Computed values

Within GLLB-SC, Ag2I3Cl [P-1] is found to have a calculated ΔE_g (smallest vertical gap minus band gap, GLLB-SC) of 0.17 eV. Within PBEsol+DMFT at 600 K, Ba5Ru2O10 [P63/mmc] is found to have a minimum of the magnetic-ion character at the VBM and at the CBM (DMFT, 0 if gapless or if the gap is set by a wide band) of 30 %. Mn6FeZnN2 [P4/mmm, #123] was studied in r2SCAN with spin-orbit coupling in second variation, where its r2SCAN orbital moment on the atom with the largest magnetic moment equals 0.003 Bohr magnetons. Within r2SCAN meta-GGA, a (1 3 1)-oriented Cr5Ga surface [Cmmm, #65] is found to have an E_surf of 2.2 J/m². Within PBEsol+DMFT at 600 K, FeAl2O4 (ferrous aluminate) [Imma, #74] is found to have a proportion of states on the magnetic ions at that gap's poorer edge of 0.00 %. a (1 -1 0)-oriented Fe7Al12 surface [P-1, #2] was studied in GGA-PBEsol, where its E_vac − E_F equals 4.4 eV. SiSb [P-6m2, #187] was studied in AFQMC on cohesion (against r2SCAN), where its cohesive energy correction ΔE_coh from AFQMC equals 0.15 eV atom⁻¹. Ag2CdGeO4 [I-4, #82] was studied in r2SCAN meta-GGA, where its formation enthalpy equals -1.0 eV atom⁻¹.